First-principles data

Crystal; System; Functional; Remark; Isotropic hyperfine constant a_iso of potassium-39 [MHz]; Anisotropic ³⁹K hyperfine constant b (A∥ = a + 2b) [MHz]
α-quartz SiO2; defect pair of a boron substitutional on silicon and a potassium interstitial defect, charge +1, spin 1/2, about C1 symmetry, nucleus: K with 7 O at 2.44 to 2.93 Å, part of the defect, 2.44 Å from the atom with the most spin; HSE06 hybrid DFT; the isotropic part lacks core polarization; -1.59; 0.10